Compound	Space group	System	Functional	Remark	Result
otherwise hydrogen-saturated 2×1 silicon (001) surface	-	band of the antisymmetric Si-H stretch of SiH2 bonded to Cl and Ge (one mode per cell) at the reacting site after the step SiH2Cl2(g) → SiH2Cl* + Cl* (at the two atoms of one dimer (bare Si and bare Ge)), cell area 2.4 nm²	r2SCAN+rVV10	the product may have lower forms	vibrational frequency in the harmonic approximation 2211 1/cm; anharmonic wavenumber ν̃_anh (Morse approximation) 2132 1/cm; harmonic frequency ω of the deuterated analog (D for H) 1599 1/cm
(-111) facet of monoclinic HfO2 hydroxylated to 2.3 terminal and 2.3 bridging OH sites per nm²	-	band of the antisymmetric Hf-O stretch of O bonded to three Hf (mixed with the skeletal bend at Hf bonded to seven O; one mode per cell) at the reacting site after the step O-H* + HfI4 → O-HfI3* + HI, cell area 1.3 nm²	rev-vdW-DF2	such values missed their lab check in r2SCAN+rVV10; the product may have lower forms	vibrational frequency in the harmonic approximation 655 1/cm
(101) surface of α-cristobalite SiO2 with 4.9 Q³ silanols/nm²	-	band of the bend of OH bonded to Hf and Si (the lower in wavenumber of 2 such; one mode per cell) at the reacting site before the step Hf-O-H* + HfCl4 → Hf-O-HfCl3* + HCl (earlier: HfCl4 binds at O-H and loses Cl as HCl, then H2O replaces the grafted group's Cl with OH, releasing HCl (three times)), cell area 1.6 nm²	r2SCAN+rVV10	such values missed their lab check in r2SCAN+rVV10; less sure, as it couples to atoms that were held	vibrational frequency in the harmonic approximation 522 1/cm
beta-trisilicon tetranitride	-	silicon vacancy defect next to an oxygen dopant on a nitrogen site (v_Si–O_N), charge -3, Cs symmetry, local vibrational mode: the only one found about its light atoms, in a phonon gap	PBEsol at r2SCAN's lattice	its lab check passed, but had no case like this; further local modes may be missing; may lie within the host's longitudinal optical band	vibrational frequency in the harmonic approximation 747 1/cm
rhombohedral LaAlO3	R-3c	interstitial H, charge +1, C1 symmetry, local vibrational mode: the 3rd highest of 3, a bend or wag of H across its bond to O	RPBE at r2SCAN's lattice	-	vibrational frequency in the harmonic approximation 943 1/cm
hydroxylated α-Al2O3(0001) surface with 15.3 bridging OH groups per nm²	-	band of the C-H stretch of CH3 bonded to O (one mode per cell) at the reacting site after the step O-H* + Hf(MeCp)2Me(OMe) → O-Hf(MeCp)2(OMe)* + CH4, cell area 1.4 nm²	rev-vdW-DF2	such values missed their lab check in r2SCAN+rVV10; the product may have lower forms	vibrational frequency in the harmonic approximation 2919 1/cm
gaseous PtOCl2⁺	-	doublet, cation of: dichlorooxoplatinum	ωB97X-D3(BJ)	-	harmonic wavenumber of normal mode 1 of 6 in order of increasing frequency 122 1/cm; harmonic wavenumber of normal mode 2 of 6 in order of increasing frequency 145 1/cm; harmonic wavenumber of normal mode 3 of 6 in order of increasing frequency 194 1/cm; harmonic wavenumber of normal mode 4 of 6 in order of increasing frequency 466 1/cm; harmonic wavenumber of normal mode 5 of 6 in order of increasing frequency 475 1/cm; harmonic wavenumber of normal mode 6 of 6 in order of increasing frequency 947 1/cm
4H-SiC	P63mc	Cl on C's site next to interstitial H, 4H polytype, charge 0, Cs symmetry, local vibrational mode: the highest of 3, mainly a stretch of Si-H	PBEsol at r2SCAN's lattice	-	vibrational frequency in the harmonic approximation 2103 1/cm